First-principles data

Crystal; Space group; Theory; Volume [Å³/atom]
Pu2Ru2CP2; C2/m, monoclinic; r2SCAN; 16.9
Mg2Pd3Sn; R-3m, rhombohedral; r2SCAN; 18.1
Ag2Te2Se3; P-1, triclinic; r2SCAN+rVV10; 25.3
PuSbO5; C2/c, monoclinic; r2SCAN+U; 13.8
C18H16N2PtS2; Cc, monoclinic; r2SCAN+rVV10; 10.1
EuAu2GaAl; P4/nmm, tetragonal; r2SCAN; 20.6
Na2LiPuBr6; R3, rhombohedral; r2SCAN+rVV10; 29.2
K3Ba2PaSe6; C2/m, monoclinic; r2SCAN+rVV10; 33.4
NaLiCu2Cl4; I-42m, tetragonal; r2SCAN; 21.5
AgCuSe2; Immm; r2SCAN+rVV10; 20.6
SrRhF6; R-3, rhombohedral; r2SCAN; 15.4
Ti2RuPd; P4/mmm, tetragonal; r2SCAN; 15.0